Al<sub>3</sub>Ga<sub>4</sub>P<sub>7</sub> (space group R3m), ordering with R3m symmetry, 14% of pairs unlike by PET-OMAD-S (machine-learned potential) => energy relative to the R3m order with 29% unlike pairs -0.744 meV/atom